DFT results

r²SCAN+rVV10 predicts that polar Pca2₁ Hf0.5Zr0.5O2 containing Be on 3.12% of cation sites together with compensating O-site vacancies on 1.56% of O sites (+2% biaxial strain relative to the polar phase's (111) plane, lowest-energy orientation for this phase, one Zr16Hf15BeO63 SQS cell) has an effective coordination number (ECN) of O of 3.2 and a mean bond length of oxygen atoms of 2.114 Å. r²SCAN+rVV10 predicts that NaCl-type Zn0.67Mg0.33O with Ce on 2.08% of cation sites, compensated by 2.08% cation-site vacancies (relaxed lattice parameters and positions (zero stress), one Zn30Mg16CeO48 SQS, no configurational averaging) has an effective coordination number (ECN) of O of 5.8 and a mean bond length of oxygen atoms of 2.119 Å. r²SCAN+rVV10 predicts that Hf0.5Zr0.5O2 + 3.12 at.% Sr (cation basis), orthorhombic Pbca, antipolar, with 1.56% of O sites empty to balance the dopant charge (0% biaxial strain relative to the polar phase's (111) plane, lowest-energy orientation for this phase, one Zr16Hf15SrO63 SQS cell) has an effective coordination number (ECN) of O of 3.4 and a mean bond length of oxygen atoms of 2.139 Å. r²SCAN+rVV10 predicts that Ge/Sn co-substituted Pca2₁ ZrO2 (Ge on 6.25% of cation sites, Sn on 6.25% of cation sites) (relaxed lattice parameters and positions (zero stress), one Zr28Ge2Sn2O64 SQS, no configurational averaging) has an effective coordination number (ECN) of O of 3.1 and a mean bond length of oxygen atoms of 2.108 Å. r²SCAN+rVV10 gives Hf0.5Zr0.5O2 + 6.25 at.% Sr (cation basis), orthorhombic Pbca, antipolar, with 3.12% of O sites empty to balance the dopant charge (0% biaxial strain relative to the polar phase's (111) plane, lowest-energy orientation for this phase, one Hf15Zr15Sr2O62 SQS cell) an effective coordination number (ECN) of O of 3.3 and a mean bond length of oxygen atoms of 2.136 Å. r²SCAN+rVV10 gives layered hexagonal (held flat) Al0.75Sc0.25N with C on 2.08% of the anion sites and O on 2.08% of the anion sites (relaxed lattice parameters and positions (zero stress), one Al36Sc12CN46O SQS, no configurational averaging) an effective coordination number (ECN) of O of 3.4, a mean bond length of oxygen atoms of 1.968 Å, an effective coordination number (ECN) of C of 4.9 and a mean bond length of carbon atoms of 2.032 Å.